Calculated properties

Q: What does MACE-MPA-0 (machine-learned potential) give for the Au$_\text{Bi}^{0}$ defect in InAu$_{2}$Bi in #59 (pure-element reservoirs, 32-atom supercell)?
A: The defect formation enthalpy ΔH$_{f}$ is 0.45 eV.

Q: What does r2SCAN+D3(BJ) give for the V$_\text{Pt}^{0}$ defect (site 1 of 2) in HfTiPt$_{2}$Se$_{8}$ in #10 (pure-element reservoirs, 24-atom supercell)?
A: The defect formation enthalpy ΔH$_{f}$ is 3.76 eV.

Task: estimate the r2SCAN+D3(BJ) result for a neutral I vacancy in RuI3 in P-31m (24-atom cell, I-rich) (remark: doubtful: the reference from which the result counts may be unsound).
Answer: defect formation enthalpy ΔH$_{f}$ 2.11 eV

Task: estimate the HSE06 result for the V$_\text{Sr}^{0}$ defect in SrCaPd$_{4}$In$_{2}$ in #187 (pure-element reservoirs, 32-atom supercell) (remark: doubtful: it includes the strain energy of another functional's geometry).
Answer: defect formation enthalpy ΔH$_{f}$ 3.20 eV

Task: estimate the r2SCAN+rVV10 result for the H$_\text{i}^{0}$ defect in WMo$_{2}$VSe$_{8}$ in #25 (pure-element reservoirs, 24-atom supercell).
Answer: defect formation enthalpy ΔH$_{f}$ -0.17 eV

Q: What does optB88-vdW give for the V$_\text{Se}^{0}$ defect (site 1 of 5) in Ta$_{2}$Mo$_{2}$S$_{3}$Se$_{5}$ in #156 (pure-element reservoirs, 48-atom supercell) (remark: doubtful: it includes the strain energy of another functional's geometry)?
A: The defect formation enthalpy ΔH$_{f}$ is 2.96 eV.

Task: estimate the HSE06 result for the V$_\text{Hf}^{0}$ defect (site 2 of 3) in Hf$_{3}$NbCN$_{2}$ in #44 (pure-element reservoirs, 35-atom supercell) (remark: doubtful: it includes the strain energy of another functional's geometry).
Answer: defect formation enthalpy ΔH$_{f}$ 2.97 eV

Q: What does PET-OMat-S (machine-learned potential) give for the B$_\text{i}^{0}$ defect in Ag$_{6}$Zn$_{6}$Sn in #12 (pure-element reservoirs, 26-atom supercell)?
A: The defect formation enthalpy ΔH$_{f}$ is 2.17 eV.